Calculated properties

[SevenNet-l3i5 (machine-learned potential)] CSiO4 [I41md]: B_0 = 172 GPa
[r²SCAN] SiGeO₄ [P1], at 2 gigapascals: volume change = -10.88 %
[GGA-PBE] Sr2RuSnO6 [P4/mmm]: average DOS within approximately ±0.2 eV of the Fermi level = 0.298 states/eV per atom, spin polarisation near the Fermi level = -29.59 %, maximum local spin moment = 1.032 Bohr magnetons
[LDA] RuPd3 [P-6m2], at 2 GPa: DOS at the Fermi level = 1.492 states/eV per atom